Mg3HfTi2N6 (space group C2/m), (010) surface, 4.6 Å film
functional: hybrid DFT (HSE06)
surface energy per unit area: 3.0 J m-2

Pd₄PtMg (space group Cmmm, #65), (100) surface, 5.9 Å thick
functional: DFT-PBEsol
surface energy per unit area: 1.9 J m-2

CoV₅ (space group Cmmm, #65), (010) surface, 6.1 Å thick
functional: vdW-DF3-opt2
remark: doubtful: it includes the strain energy of another functional's geometry
surface energy per unit area: 3.2 J m-2

CdBeSe₂ (space group Pna2₁, #33), (100) surface, 10.1 Å thick
functional: PET-OMat-S (machine-learned potential)
surface energy per unit area: 0.3 J m-2

CaGa2SiN4 (space group I-42m), (100) surface, 9.8 Å film
functional: PET-OMat-S (machine-learned potential)
surface energy per unit area: 2.0 J m-2

Ga3AlPSb3 (space group P3m1), (11-20) surface, 8.4 Å film
functional: hybrid DFT (HSE06)
surface energy per unit area: 0.4 J m-2

SrLiP (space group P6̄m2, #187), (112̄0) surface, 4.2 Å thick
functional: SevenNet-0 (machine-learned potential)
surface energy per unit area: 0.5 J m-2

β-ZrSi (space group Cmcm, #63), (100) surface, 7.5 Å thick
functional: AM05
remark: doubtful: it includes the strain energy of another functional's geometry
surface energy per unit area: 2.6 J m-2